Zn3SbBr3 (Pm, #6) by hybrid DFT (HSE06) -> theoretical band gap 1.56 eV
K2LiVO4 (C2/m) by hybrid DFT (HSE06) -> theoretical band gap 5.65 eV